We ran DD-PBE0 on HSE06 geometries on a calcium-on-gallium substitution complexed with a lithium-on-gallium substitution (Ca_Ga–Li_Ga) in beta-gallium sesquioxide (C2/m) (charge -2, spin 1/2, on the Ga site with 4 O at a mean 1.84 Å and the Ga site with 6 O at a mean 2.00 Å, about C1 symmetry, nucleus: Ca with 6 O at 2.15 to 2.36 Å, part of the defect, 2.28 Å from the atom with the most spin) (remark: the isotropic part lacks core polarization) and found that its ⁴³Ca Fermi-contact hyperfine constant is 3.78 MHz and its anisotropic ⁴³Ca hyperfine constant b (A∥ = a + 2b) is 0.14 MHz.

We ran DD-PBE0 on HSE06 geometries on a scandium-on-gallium substitution complexed with a missing gallium atom (Sc_Ga–v_Ga) in wurtzite gallium mononitride (P6_3mc) (charge -1, spin 1, about Cs symmetry, nucleus: Ga with 4 N at 1.92 to 1.96 Å, 1.92 Å from the atom with the most spin, mean of 2 alike) and found that its e²qQ/h for ⁶⁹Ga is 13.1 MHz and its spin density integrated over the atom's Voronoi cell is -0.005 electrons.

We ran rev-vdW-DF2 on CCF2(ads) → CCF(ads) + F(ads) on the Ir(100) surface (remark: not checked against measurements) and found that its surface reaction energy ΔE, each adsorbate in its own cell is -0.26 eV.

We ran RPBE on rescaled r2SCAN geometries on cleavage fracture on a (100) plane decorated with Mg_Cu substitutional defects in copper (Fm-3m) (Γ_Mg = 3.92 nm⁻² (1 per 4 primitive 2D cells), cell charge q = 0, cleaved between atomic planes spaced by 1.79 Å) (remark: not checked against measurements) and found that its change in unrelaxed cleavage energy per Mg atom with respect to the pristine crystal is -0.25 eV, its peak cohesive stress in unrelaxed cleavage, approximated by the stress at r2SCAN's peak-stress opening is 16.5 GPa and its relative shift of the maximum traction from the pure-crystal value, estimated at the opening of maximum traction in r2SCAN is -9.3 %.

When an O atom (bonded to 3 In; 3.81 Å from the defect) at two interstitial H from a split H2 (charge 0; as one H on metal and a hydroxyl; the metals nearest to either H are In at 1.8 Å, Zn at 2.3 Å, Zn at 2.4 Å, In at 2.8 Å and In at 2.8 Å) in amorphous In-Zn mixed oxide with a molar In-to-Zn ratio of 5:1 is calculated with DFT-r2SCAN (remark: not checked against measurements; a learned potential made the glass; with the core hole its sign may differ), the initial-state ΔBE(O 1s) vs. the O mean in the defect-free film is -0.48 eV and the defect-induced initial-state shift in the O 1s binding energy of the same atom is -0.09 eV.

We ran a mean-field microkinetic model on r2SCAN+rVV10//rev-vdW-DF2 (worse than guessing on published processes) on thermal ALD of Ti5Si3 on Si/Ti-terminated Ti5Si3(0001) from TiCpCl3, then SiH3CH3 (doses: 10 Pa for 2 s then 100 Pa for 10 s, with 5 s purges) (remark: this model missed its lab check; the model has no sink for the precursor's carbon, so any that stays limits growth; no growth of Ti5Si3, with solid SiC favoured; that may be false, as this functional puts deposition too far uphill) and found that its net Si gain per ALD cycle at a substrate temperature of 300 °C is 0.00 atoms/nm², its net Ti gain per ALD cycle at a substrate temperature of 300 °C is 0.00 atoms/nm², its net Si gain per ALD cycle at a substrate temperature of 400 °C is 0.00 atoms/nm² and its net Ti gain per ALD cycle at a substrate temperature of 400 °C is 0.00 atoms/nm².

When C on O's site next to Si on Hf's site in HfO2 (Pca21) (charge +1, at a 4-fold site of O, C1 symmetry) is calculated with PBEsol at r2SCAN's lattice, the length of the defect's C-O bond is 1.419 Å and the average Si–O bond length over 3 bonds to the defect Si is 1.679 Å.

When an In atom (bonded to 5 O; 2.44 Å from the defect) at an O vacancy with one H 3.7 Å away (charge -1; as H on metal; the missing O was bonded to 1 In and 2 Ga; the metals nearest to the vacant site are In at 1.5 Å, In at 2.0 Å, In at 2.4 Å, In at 3.3 Å and Ga at 3.3 Å) in amorphous In-Ga mixed oxide with a molar In-to-Ga ratio of 1:1 is calculated with DFT-r2SCAN (remark: not checked against measurements; a learned potential made the glass; it may ionize in a larger cell; metals trap two of the electrons, and in HSE06 such forms are almost never as stable as charge +1; without the cell's charged background, about 0.2 eV higher per unit of positive charge; with the core hole its sign may differ), the initial-state ΔBE(In 1s) vs. the In mean in the defect-free film is 0.03 eV and the defect-induced initial-state shift in the In 1s binding energy of the same atom is 0.25 eV.

When a silicon-on-aluminum substitution complexed with a missing nitrogen atom (Si_Al–v_N) in wurtzite aluminium nitride (P6_3mc) (total spin moment of 0 μB in the -2 charge state and 1 μB in the -3 charge state) is calculated with HISS + one-dimensional multiphonon theory with HSE06 coupling (remark: one charge is never the lowest (negative U); one vibration describes it poorly; such values missed their lab check badly, and real capture can be far faster), the direct nonradiative multiphonon electron capture cross section at T = 300 K, initial charge state -2 is 8.7e-20 cm².

We ran r2SCAN on HSE06 geometries on a gallium-on-silicon substitution complexed with interstitial lithium (Ga_Si–Li_i) in alpha-quartz silicon(IV) oxide (charge -1, spin 1/2, about C1 symmetry, nucleus: Ga with 4 O at 1.85 to 2.11 Å, part of the defect and with the most spin) (remark: this charge is never the stable one; the isotropic part lacks core polarization; in a test radical the isotropic part was over 25% off the all-electron value) and found that its A_iso(⁶⁹Ga) is 4124 MHz and its axial hyperfine coupling constant b of ⁶⁹Ga (with A∥ = a + 2b) is 56.4 MHz.

When Sc on Cd's site in wurtzite CdSe (P63mc) (in the growth that favours it most, with chemical potentials relative to the elements of -2.78 eV for Sc and 0 eV for Cd) is calculated with r2SCAN+rVV10 with HSE06 band edges + a hydrogenic model with r2SCAN's band mass (remark: not checked against measurements), the formation energy at the VBM for charge state 0 is 0.90 eV.

We ran rev-vdW-DF2 on the formation of SiH2N(CH3)2* and H* from SiH3N(CH3)2* on the Ni/Si-terminated NiSi(111) slab with N(CH3)2 preadsorbed at a surface density of 3.5 nm⁻² (surface cell area 1.16 nm²) (remark: this method missed its lab check on clean surfaces' barriers; an adsorbed state may be short-lived; the barrier may be far too high, as the path may not begin at the reactant's lowest pose; getting through the layer probably has a higher barrier) and found that its barrier height from the adsorbed reactant to the transition state is 0.46 eV.

We ran rev-vdW-DF2 on the reaction AlH(CH3)2* → Al(CH3)2* + H* on Al-terminated RuAl(100) precovered with 6.5 CH3 per nm² (1.07 nm² cell) (remark: this method missed its lab check on clean surfaces' barriers; the barrier may be too high, as the path starts above the reactants' lowest state; the layer rearranges into a higher form than its reference, and a lower one may exist) and found that its barrier height from the adsorbed reactant to the transition state is 1.51 eV, its transition-state energy relative to the gas-phase reactant is 0.29 eV and its change in apparent activation energy relative to the clean surface, both measured from the gas phase is 1.20 eV.

When RhAl (CsCl prototype), Σ3 (112)[1-10] symmetric tilt grain boundary, Sn on Al site (preferred segregation site, areal solute density 1/0.87 nm⁻²) is calculated with DFT-r2SCAN, the shortest Sn-Rh distance from the solute is 2.64 Å, the shortest Sn-Al distance from the solute is 3.08 Å, the Bader partial charge of the Sn impurity atom is 0.66 e and the volume of the Voronoi polyhedron around the Sn solute is 15.0 Å3.

We ran ωB97M-V//ωB97X-D3(BJ) on the gas-phase dissociative electron attachment e⁻ + IrCp(vtms) → IrCp⁻ + SiMe3(vinyl) (vtms: vinyltrimethylsilane) (remark: not checked against measurements) and found that its thermochemical threshold Eth(0 K) is 2.30 eV.

We ran ωB97M-V//ωB97X-D3(BJ) on the gas-phase dissociation Ti(CH2Ph)Cl3⁺ → Ti(CH2Ph)Cl2⁺ (rearranged) + Cl (remark: not checked against measurements) and found that its dissociation energy at 0 K is 2.36 eV.

When Ni2Al3 (P-3m1) (D513, tensile strain along [2-1-10], remaining stresses relaxed) is calculated with DFT-r2SCAN, the stiffness of the softest long-wavelength acoustic mode at a tensile strain of 12.5% is 34.4 GPa and the stiffness of the softest long-wavelength acoustic mode at a tensile strain of 15% is 27.8 GPa.

We ran DFT-HSE06 on a fluorine-on-oxygen substitution (F_O) in sinoite (disilicon dinitride oxide) (overall spin moment 1 μB when the defect charge is 0, 0 μB when it is -1, metastable arrangement when it is -1) (remark: one charge is never the lowest (negative U)) and found that its acceptor ionization energy (-1/0) is 4.57 eV and its E_CBM - E(-1/0) is 2.02 eV.

We ran RPBE on rescaled r2SCAN geometries on an added boron atom in amorphous Al60Ti40 (in one cell, at the highest saddle of the easiest endless path, with nearby atoms Al 2.13, Al 2.18, Ti 2.23, Ti 2.46, Ti 2.55, Ti 2.58 Å away, without zero-point energy) (remark: not checked against measurements; a learned potential made the glass) and found that its Ea for permeation per atom, referenced to α-rhombohedral B is 1.21 eV.

We ran DFT-PBEsol on an isolated Ge atom adsorbed on the clean α-Al2O3(0001) surface (remark: the same calculation in r2SCAN+rVV10 missed its lab check on barriers) and found that its Ed (hopping, easiest direction) is 0.379 eV.

When HfO2 (polar orthorhombic Pca2₁) doped with Gd on 12.5% of the cation sublattice and charge-balanced by vacancies on 3.12% of O sites ((111) film, +2% biaxial strain, Hf28Gd4O62 SQS cell, homogeneous polarization switching via the tetragonal phase) is calculated with r2SCAN+rVV10 (remark: not checked against measurements; the tetragonal structure is distorted; the reversed state isn't stable), the barrier to the t-phase is 16.4 meV per formula unit.

When atomic Cl adsorbed on Ru/Si-terminated CsCl-type RuSi(110) precovered with 3.1 PF3 per nm² (surface cell area 0.97 nm²) is calculated with optB88-vdW//rev-vdW-DF2 (remark: the same calculation in rev-vdW-DF2 missed its lab check on clean surfaces), the ΔE_ads (negative for stable adsorption) is -2.95 eV and the shift in adsorption energy vs. the clean surface (positive if weaker) is 0.04 eV.

We ran optB88-vdW//rev-vdW-DF2 on CH2NCH(ads) → CH2NC(ads) + H(ads) on Al/Cu-terminated η2-CuAl(001) in the b < c < a axis setting (remark: not checked against measurements) and found that its surface reaction energy ΔE, each adsorbate in its own cell is 0.75 eV.

We ran PBEsol with a finer k-mesh on r2SCAN+rVV10 geometries on a ferroelectric o-phase (Pca21) Hf0.5Zr0.5O2 (001) layer between two grounded W (110) contacts (8 cation planes thick, ordered alloy, bcc W strained to fit the film, single domain, polarization counted from cubic fluorite, with Si in place of all the outermost cations at its top interface, polarized away from the top interface) (remark: the same calculation in HSE06 missed its lab check; an interface reacted) and found that its Φn (P pointing away from the interface) is 1.62 eV.

When an O atom (bonded to 1 Ga and 2 Zn at 1.79 to 1.95 Å) in amorphous Ga-Zn oxide (Ga:Zn = 1:1) (defect-free, quenched sample 3) is calculated with HSE06 on r2SCAN geometries (remark: such values missed their lab check; a learned potential made the glass), the ¹⁷O C_Q is 4.34 MHz.

We ran RPBE//r2SCAN+rVV10 on the reaction H* + Br* → HBr(g) (recombinative desorption) at the two atoms of one dimer (Ge-H and Sn-Br) on otherwise clean Ge(001)-2×1 (2.56 nm² cell) (remark: r2SCAN+rVV10 missed its lab check on barriers; a lower path may exist; other bonds change too; the saddle covers only part of the step; the saddle may be that of another motion) and found that its forward reaction barrier, Ea,fwd is 1.61 eV, its reverse activation energy from an intermediate is 1.57 eV and its effective energy barrier including the desorption step (largest climb from any state to any later state) is 1.62 eV.

When WO(CH3)3F + Al(CH3)3 → WO(CH3)4 + Al(CH3)2F (gas-phase ligand exchange) is calculated with ωB97X-D3(BJ), the ΔSr(T = 298 K, P = 1 bar) is -4.7 J/(mol K) and the reaction zero-point energy change ΔE_ZPE is 1.7 kJ/mol.

We ran DFT-r2SCAN on an isolated Ir atom dissolved in a-SiOₓ of composition x = 1.5 (q = -1 e, Fermi level in mid-gap, arithmetic mean over the global-minimum sites of the cells) (remark: not checked against measurements; the glass is a bond-switching model) and found that its solution energy referenced to bulk Ir is 1.18 eV and its E_sol (ref. free Ir atom) is -5.93 eV.

When the etch step CF3(g) → CF3 (on the site's neighbour Si), with none of the surface's bonds parted (the first reaction of CF3• near the Si-Si back bond of (*Si)2(*SiF)SiF) on F-terminated Si(100)-(2×1) (one F per dimer atom) (1.18 nm² surface cell) is calculated with HSE06-D3(BJ)//r2SCAN+rVV10 with a ωB97M-V cluster correction (remark: r2SCAN+rVV10 missed its lab check on barriers; another bond may react more easily; semilocal DFT tends to lower or remove radicals' barriers), the activation barrier relative to the adsorbed reactants is 0.48 eV, the TS energy relative to isolated reactants is 0.29 eV, the energy barrier for the reverse reaction is 0.35 eV and the largest energy rise from any state to a later one on the reaction profile (overall barrier) is 0.48 eV.

When Au on Ga's site in zinc-blende GaAs (F-43m) (charge +1, spin 3/2, about C3v symmetry, nucleus: Au with 4 As at 2.51 to 2.53 Å, part of the defect and with the most spin) is calculated with PBEsol on HSE06 geometries (remark: transition-metal guests' couplings missed their lab check; the ground state is unsure; not a gapped ground state in this method; the orbital term is left out, and may be large), the A_iso(¹⁹⁷Au) is -17.1 MHz and the b(¹⁹⁷Au) (A∥ = A_iso + 2b) is 1.24 MHz.

We ran rev-vdW-DF2 on SiH(CH3)3 on ruthenium(0001) with a Me-amd precoverage of 3.1 per nm² (1.59 nm² cell, Me-amd: N,N'-dimethylacetamidinate) and found that its d_C–Si of the adsorbed species is 1.88 Å and its d_Si–H of the adsorbed species is 1.50 Å.

We ran DFT-HSE06 on Cd on Mg's site in MgO (Fm-3m) (charge +1, spin 1/2, about D2h symmetry, nucleus: O with 5 Mg at 2.12 to 2.16 Å and 1 Cd at 2.14 Å, with the most spin, mean of 2 alike) and found that its p-projected spin magnetization within the atom's PAW sphere is 0.196 electrons.